R-3m PtCoO2(0001) on Pca21 HfO2(210)
functional: r²SCAN+rVV10 with HSE06 band edges
remark: this method failed a lab check: a barrier's change between two metals on one substrate
Ec − EF at the interface: 2.53 eV
EF − Ev at the interface: 3.51 eV

titanium(0001) [P63/mmc]/cuprous oxide (111) [Pn-3m] stack
functional: r²SCAN+rVV10 with HSE06 band edges
remark: this method failed a lab check: a barrier's change between two metals on one substrate
Ec − EF at the interface: 0.66 eV
EF − Ev at the interface: 1.29 eV

rhodium(001)–germanium dioxide (0001) (quartz structure) interface
functional: r²SCAN+rVV10 with HSE06 band edges
Ec − EF at the interface: 0.53 eV

Sc3Si5 on InAlAs2(001)
functional: r²SCAN with HSE06 band edges
remark: this method failed a lab check: a barrier's change between two contacts on one III–V crystal; this method failed a lab check: a barrier's change between two nitrides or other such compounds on Si or Ge
Ec − EF at the interface: 0.41 eV
EF − Ev at the interface: 0.95 eV

Al(001) contact on Ge(001) with interfacial Ge replaced by As, at a coverage of 1.55 × 10¹⁴ atoms cm⁻²
functional: DFT-HSE06
remark: an idealized interface; the same calculation in r2SCAN failed its lab check
Schottky barrier height for electrons, φBn: 0.38 eV
SBH for holes: 0.37 eV

Zr2Cu/3C-SiC(110) Schottky junction
functional: r²SCAN with HSE06 band edges
remark: this method failed its lab check
Ec − EF at the interface: 0.53 eV
EF − Ev at the interface: 1.69 eV

indium(101)–titanium dioxide (101) (rutile structure) interface
functional: r²SCAN+rVV10 with HSE06 band edges
Ec − EF at the interface: 0.33 eV

Ag on InAlAs2(110)
functional: r²SCAN with HSE06 band edges
remark: this method failed a lab check: a barrier's change between two contacts on one III–V crystal; this method failed a lab check: a barrier's change between two nitrides or other such compounds on Si or Ge
Ec − EF at the interface: 0.69 eV
EF − Ev at the interface: 0.67 eV

PtGa2/zinc oxide (000-1) Schottky junction
functional: r²SCAN with HSE06 band edges
remark: this method failed its lab check
Ec − EF at the interface: 0.57 eV
EF − Ev at the interface: 1.93 eV

hafnium/6H-SiC(0001) Schottky junction
functional: r²SCAN with HSE06 band edges
remark: this method failed its lab check
Ec − EF at the interface: 0.75 eV
EF − Ev at the interface: 2.16 eV
lab value: Hf on SiC (6H): Schottky barrier for electrons = 0.97 eV ((0001) face, n-type, Si-face, as-deposited contact)

dysprosium/aluminum nitride (000-1) Schottky junction
functional: r²SCAN with HSE06 band edges
remark: this method failed its lab check; 4f levels left out
Ec − EF at the interface: 2.02 eV
EF − Ev at the interface: 3.59 eV

manganese monosilicide/SiGe(001) Schottky junction
functional: r²SCAN with HSE06 band edges
Ec − EF at the interface: 0.67 eV
EF − Ev at the interface: 0.37 eV

silver(111) [Fm-3m]/zirconium disulfide (0001) [P-3m1] stack
functional: r²SCAN+rVV10 with HSE06 band edges
remark: this method failed a lab check: a barrier's change between two metals on one substrate
Ec − EF at the interface: 0.21 eV
EF − Ev at the interface: 1.46 eV

Ta2GaC(0001) [P63/mmc]/praseodymium oxybromide (001) [P4/nmm] stack
functional: r²SCAN+rVV10 with HSE06 band edges
remark: this method failed a lab check: a barrier's change between two metals on one substrate; 4f levels left out
Ec − EF at the interface: 1.44 eV
EF − Ev at the interface: 3.93 eV

amorphous B0.9Al0.1O1.5 on GaN
functional: r²SCAN with hybrid band edges
remark: a learned potential made the glass; this method failed a lab check: barrier for electrons
conduction-band offset ΔEc (B0.9Al0.1O1.5 minus GaN): 4.586 eV

YPd3/4H-SiC(0001) Schottky junction
functional: r²SCAN with HSE06 band edges
remark: this method failed its lab check
Ec − EF at the interface: 1.40 eV
EF − Ev at the interface: 1.74 eV

erbium arsenide (100) [Fm-3m]/barium magnesium niobate (01-11) [P-3m1] stack
functional: r²SCAN+rVV10 with HSE06 band edges
remark: this method failed a lab check: a barrier's change between two metals on one substrate; 4f levels left out
Ec − EF at the interface: 0.28 eV
EF − Ev at the interface: 3.98 eV

monolayer WSe2 on Ir(100)
functional: r²SCAN+rVV10 with HSE06 band edges
remark: this method failed a lab check: a barrier's change between two contacts, against spectra
Ec − EF at the interface: 1.015 eV
EF − Ev at the interface: 0.734 eV

erbium antimonide (100) [Fm-3m]/lanthanum zirconate (110) [Fd-3m] stack
functional: r²SCAN+rVV10 with HSE06 band edges
remark: this method failed a lab check: a barrier's change between two metals on one substrate; 4f levels left out
Ec − EF at the interface: 1.94 eV
EF − Ev at the interface: 3.60 eV

monolayer SnSe on Ti3C2Cl2
functional: r²SCAN+rVV10 with HSE06 band edges
remark: this method failed a lab check: a barrier's change between two contacts, against spectra
Ec − EF at the interface: 1.27 eV
EF − Ev at the interface: 0.275 eV

pentatitanium trisilicide/silicon(110) Schottky junction, with Be segregated at the interface
functional: r²SCAN with HSE06 band edges
remark: this method failed its lab check
Ec − EF at the interface: 0.73 eV
EF − Ev at the interface: 0.39 eV

iridium(111)–boron arsenide (110) (zinc blende structure) interface
functional: r²SCAN+rVV10 with HSE06 band edges
Ec − EF at the interface: 1.59 eV

a-B0.6Nd0.4O1.5–gallium nitride interface
functional: r²SCAN with hybrid band edges
remark: a learned potential made the glass; this method failed a lab check: barrier for electrons; 4f levels left out
conduction-band offset ΔEc (B0.6Nd0.4O1.5 minus GaN): 3.103 eV

scandium antimonide/InGaAs2(110) Schottky junction
functional: r²SCAN with HSE06 band edges
remark: this method failed its lab check
Ec − EF at the interface: -0.22 eV
EF − Ev at the interface: 0.74 eV

scandium/beryllium telluride (001) Schottky junction
functional: r²SCAN with HSE06 band edges
remark: this method failed a lab check: a barrier's change between two contacts on one III–V crystal; this method failed a lab check: a barrier's change between two nitrides or other such compounds on Si or Ge
Ec − EF at the interface: 0.48 eV
EF − Ev at the interface: 1.93 eV

a-Ta0.8Nd0.2O2.3–4H-SiC interface
functional: r²SCAN with hybrid band edges
remark: a learned potential made the glass; this method failed a lab check: barrier for electrons; 4f levels left out
conduction-band offset ΔEc (Ta0.8Nd0.2O2.3 minus 4H-SiC): 0.313 eV

gold(111) [Fm-3m]/hafnium disulfide (0001) [P-3m1] stack
functional: r²SCAN+rVV10 with HSE06 band edges
remark: this method failed a lab check: a barrier's change between two metals on one substrate
Ec − EF at the interface: 0.27 eV
EF − Ev at the interface: 1.57 eV

molybdenum phosphide (0001) [P-6m2]/6H silicon carbide (0001)B stack
functional: r²SCAN+rVV10 with HSE06 band edges
remark: this method failed a lab check: a barrier's change between two metals on one substrate
Ec − EF at the interface: 0.62 eV
EF − Ev at the interface: 2.29 eV

rhenium trioxide/aluminum nitride (10-10) Schottky junction
functional: r²SCAN with HSE06 band edges
remark: this method failed its lab check
Ec − EF at the interface: 3.02 eV
EF − Ev at the interface: 2.59 eV

AuZn(110) [Pm-3m]/dicopper tin trisulfide (010) [Cc] stack
functional: r²SCAN+rVV10 with HSE06 band edges
remark: this method failed a lab check: a barrier's change between two metals on one substrate
Ec − EF at the interface: 0.03 eV
EF − Ev at the interface: 0.57 eV

Fe(110) on ScPO4(100) (zircon structure)
functional: r²SCAN+rVV10 with HSE06 band edges
Ec − EF at the interface: 2.12 eV

LaNi2(100) [Fd-3m]/zinc diphosphide (001) [P43212] stack
functional: r²SCAN+rVV10 with HSE06 band edges
remark: this method failed a lab check: a barrier's change between two metals on one substrate
Ec − EF at the interface: 0.74 eV
EF − Ev at the interface: 1.39 eV